According to r2SCAN, R-3c α-Ga2O3 with 1.56% Ta_Ga (Ta concentration 6.5×10²⁰ cm⁻³) (periodic array of neutral dopants, undoped r2SCAN lattice, site symmetry 1, no SOC) (remark: not checked against measurements; another form is close in energy, and other methods may prefer it) has a mean energy of the second-lowest majority-spin Ta d level in the conduction band (above the valence band edge) of 4.90 eV, a bottom of the second-lowest majority-spin Ta d level in the conduction band (above the valence band edge) of 4.82 eV, a top of the second-lowest majority-spin Ta d level in the conduction band (above the valence band edge) of 5.01 eV, a filling of the second-lowest majority-spin Ta d level in the conduction band of 0.0 % and a share on Ta of the second-lowest majority-spin Ta d level in the conduction band of 71 %.